HSE06 predicts that a substitutional platinum atom (PtGe) in diamond-cubic Ge (at the measured lattice, charge +1, spin 1/2, about C3v symmetry, nucleus: Ge with 1 Pt at 2.41 Å and 3 Ge at 2.44 to 2.48 Å, 2.41 Å from the atom with the most spin, mean of 3 alike) (remark: sensitive to the k-mesh; rough, as it's sensitive to the k-mesh; the isotropic part lacks core polarization) has an a_iso(⁷³Ge) of -4.64 MHz and a b(⁷³Ge) (hyperfine tensor with A∥ = a + 2b) of -1.48 MHz.